Simulation summary

Compound & Space group & Functional & Bulk modulus [GPa] \\
\hline
ScNiGe & P-62m & SevenNet-0 (machine-learned potential) & 131 \\
YHBrI & P6$_{3}$mc & rVV10 & 30 \\